DFT results

[r2SCAN+rVV10] SiH3(NiPr2) adsorbed on fluorinated monoclinic HfO2(001), with 7.6 bridging F per nm², coverage 0.95 per nm², intact (remark: one of several forms of this termination; the surface is metastable, as it has a lower form): minimum H-Hf distance between adsorbate H and surface Hf = 2.14 Å, largest change in Si-H bond length on adsorption = 0.037 Å, largest change in Si-N bond length on adsorption = -0.019 Å